According to r2SCAN ΔSCF on r2SCAN+rVV10 geometries, a surface Ga atom (bonded to 3 As, and to O of the adsorbate; 0.6 Å below the adsorbate-free surface's top heavy atom) beside intact adsorbed HCOOH on bare, unpassivated (110) In0.5Ga0.5As (coverage 0.69 per nm²) (remark: its lab check passed, but had no case like this; the alloy is an ordered stand-in; its calibration, in a metal, may not carry over) has a binding energy E_b of the gallium 2p3/2 level with respect to the vacuum level of the surface without adsorbates (calibrated to one measured line) of 1121.95 eV.

According to r2SCAN+rVV10, the band of the N-C stretch of CH2 bonded to C and N (mixed with the N-C stretch of CH3 bonded to N; the highest in wavenumber of 3 such; 3 modes per cell) at the reacting site after the step Hf(NEtMe)4 → Hf(NEtMe)3* + NEtMe* on adsorbate-free α-quartz SiO2(0001) closed by ≡Si-O-Si≡ bridges (1.4 nm² cell) (remark: such values missed their lab check in r2SCAN+rVV10; the product may have lower forms) has a harmonic freq. (intensity-weighted avg.) of 1185 1/cm.

At the r2SCAN level, a C dangling bond with three Si neighbors and an added Br atom near the polar 4H-SiC/SiO2 interface (1.0 Å into the 4H-SiC from interface 2, the C face, (000-1), of 4H-SiC against SiO2) (remark: one site in one model; the site was built around H, so may be tight; a lower structure may be missing; not checked against measurements) shows a ΔE_pass (molecular Br2 reference, E_F at 4H-SiC midgap, negative if exothermic) of 0.51 eV and a passivation reaction energy (negative if exothermic) from HBr, releasing 1/2 H2, Fermi level at mid-gap of 4H-SiC of 1.04 eV.

At the r2SCAN level, an As dangling bond (backed by two Ga and one Al) with added SH near the interface of Al2O3 on As-terminated GaAs(001) (1.0 Å into the GaAs from interface 2, the lower As-terminated (001) face of GaAs against Al2O3) (remark: one site in one model; the passivant also bonds to other atoms; this method missed its lab check) shows a S–H interatomic distance, q = 0 of 1.359 Å, a harmonic S–H stretching wavenumber in charge state 0 of 2424 1/cm, a S-H stretching-mode wavenumber including anharmonicity, charge state 0 of 2251 1/cm, a harmonic ω(S-D) at charge state 0 of 1740 1/cm and an anharmonically corrected S-D stretch wavenumber for charge state 0 of 1652 1/cm.

At the rev-vdW-DF2 level, the band of the Mo-Cl stretch of Cl bonded to Ir and Mo (one mode per cell) at the reacting site after the step MoO2Cl2 → MoOCl2* + O* on adsorbate-free Ir(111) (1.0 nm² cell) (remark: not checked against measurements; the product may have lower forms) shows a surface-normal component of the infrared intensity per cell of 5.4 km/mol.

At the PBE0-D3(BJ)//ωB97X-D3(BJ) level, the product complex of the gas-phase ligand exchange Ga(CH3)3 + Al(N(CH3)2)3 → Ga(N(CH3)2)(CH3)2 + Al(N(CH3)2)2(CH3) (singlet) (remark: not checked against measurements) shows a H(298 K) − ΣH(free reactants, 298 K) of -194.0 kJ/mol.

According to HSE06 ΔSCF on r2SCAN+rVV10 geometries, an F atom (in C5H2F6O2; bonded to C; one of 6 alike) of reacted hexafluoroacetylacetone (enol) (inserted into a surface Si-Si bond) on Si(100)-(2×1):H,NH2 with one of each on every dimer and all NH2 along the same edge of the row (coverage 0.85 per nm²) (remark: its lab check passed, but had no case like this; other products may be lower) has a binding energy E_b of the fluorine 1s level with respect to the vacuum level of the surface without adsorbates (calibrated to one measured line) of 692.21 eV.

According to r2SCAN+rVV10 with HSE06 band edges, a W_i center in cristobalite-like GeSe2 (I-42d) (remark: a lower state may be missing; such peaks were too low in GaN) has a vertical emission energy for radiative hole capture by the 0 state of 1.04 eV.

At the rev-vdW-DF2 level, the reaction Ru(acac)2(CO)2(g) + 3/2 HCHO(g) → Ru(s) + 3 C2H2(g) + 15/2 CO(g) + 11/2 H2(g) (acac: acetylacetonate) (remark: this method missed its lab check, putting depositions too far uphill) shows an electronic reaction energy ΔE_r of 16.23 eV, a ΔG_rxn (200 °C, each gas at 1 bar) of 5.07 eV, a ΔG_rxn (300 °C, each gas at 1 bar) of 3.11 eV and a ΔG_rxn (400 °C, each gas at 1 bar) of 1.16 eV.

At the r2SCAN on HSE06 geometries level, V_O–Mg_Zr in monoclinic ZrO2 (charge -1, spin 1/2, on the O site with 3 Zr at a mean 2.09 Å, about C1 symmetry, nucleus: Zr with 7 O at 2.06 to 2.27 Å, 3.4 Å from the atom with the most spin) shows a ∫(ρ↑ − ρ↓) dV over the atom's Voronoi cell of 0.010 electrons.

At the RPBE//rev-vdW-DF2 level, cyclo[C(CH3)CH2CH2CH2CH](ads) on HfN(100), Hf/N-terminated (remark: the same calculation in rev-vdW-DF2 missed its lab check) shows an adsorption energy (negative values indicate binding) of 0.14 eV and a reaction energy of formation from gaseous CH4 and gaseous H2 of 6.11 eV.

According to r2SCAN, polar orthorhombic (Pca21) ZrO2 with uncompensated vacancies on 3.12% of the O sites ((111) film at +2% biaxial strain, Zr32O62 cell, uniform polarization reversal with the polar and spacer layers swapping roles) (remark: not checked against measurements) has a switching barrier E_b of 29.3 meV per formula unit, an energy difference between the reversed and initial states at fixed dopant positions of 14.4 meV per formula unit and a P_s = ΔP/2 along the c axis of 46.0 μC cm⁻².

According to TASK on r2SCAN geometries, Cd-doped AlSb (F-43m, 2.7×10²⁰ cm⁻³, 1.56% of Al sites substituted) (periodic array of neutral dopants, at the undoped r2SCAN+rVV10 lattice, no spin-orbit coupling) (remark: not checked against measurements) has a v_doped/v_undoped (band velocity at the Fermi surface, supercell folding corrected) of 0.91, a fraction of spectral weight remaining in the unfolded band at the Fermi surface (FS) of 80 %, a fraction of the band's weight on cadmium at the Fermi surface of 2.8 % and a projected weight of the undoped band on the atom to be replaced, at the Fermi surface of 0.2 %.

According to HSE06 on r2SCAN geometries, an O atom (bonded to 2 In and 2 Ga; 2.89 Å from the defect) at an O vacancy holding one H (charge +1; as H on metal; the missing O was bonded to 1 In and 2 Ga; nearest metals Ga at 1.7 Å, In at 2.1 Å, Ga at 2.3 Å, Ga at 3.2 Å and Ga at 3.4 Å) in amorphous In-Ga oxide (In:Ga = 1:5) (remark: such values missed their lab check; a learned potential made the glass) has a ¹⁷O C_Q of -3.24 MHz.

At the rev-vdW-DF2 level, the elementary step cyclo[C(CHCH)CHCHCHCH]* → cyclo[C(CHC)CHCHCHCH]* + H* on the Al/Ru-terminated RuAl(110) surface shows a C-H bond length in the transition state (breaking bond) of 1.44 Å, a magnitude of the imaginary vibrational wavenumber at the saddle point, slab kept rigid of 725 1/cm, a net QTAIM charge on the adsorbate in the transition state of -1.33 e and an E_ZPE(TS) − E_ZPE(IS) of -0.15 eV.

According to harmonic transition-state theory on RPBE//rev-vdW-DF2, the reaction Rh(EtCp)(cod)* → Rh(cod)* + (EtCp)* on Rh(111) precovered with 1.3 (EtCp) per nm² (1.57 nm² cell, cod: 1,5-cyclooctadiene) (remark: the path may rise further; any barrier to entering the layer is left out; only an estimate, as no saddle converged; may be too fast, as any rise to the separated fragments isn't counted) has a log10(reaction probability per collision from the gas) at 300 °C, site blocking by the layer ignored of -22.3.